Calculations on Cd3Zn7Al4Se15 (P1) with DD-r2SCANH with spin-orbit coupling yield a calculated energy band gap of 3.1 eV. With HSE06, we obtain for NaScHf2S6 (C2/m) a calculated energy band gap of 2.3 eV.